[r²SCAN] Au self-diffusion along the Σ11 (113)[1-10] symmetric tilt grain boundary in fcc Au (remark: this method missed its lab check; may depend on the cell's width): gold self-interstitial migration barrier, [1-10] direction = 0.28 eV, gold self-interstitial migration barrier, [33-2] direction = 0.28 eV